Calculated properties

With RPBE, we obtain for Zn at the Σ5 (310)[001] symmetric tilt grain boundary of Rh (fcc) (with 1.09 solute atoms per square nanometre) (remark: the same calculation in r2SCAN missed its lab check) a ΔE_seg of the lowest-energy segregation site vs. the most stable bulk Rh site (negative = favourable) of -0.14 eV.
With r²SCAN, we obtain for interfacial diffusion of Bi at the Rh(111)/α-Al2O3(0001) coincidence interface with Al termination (3:1 supercell match, relative rotation 30°, with the strain (-2.2% and -2.2%) applied to Al2O3) (remark: this method missed its lab check; an idealized interface; the cell's two interfaces act on each other across the thin layer) an energy change on segregation from the lowest-energy site in bulk Rh (negative if energetically favourable) of -1.33 eV.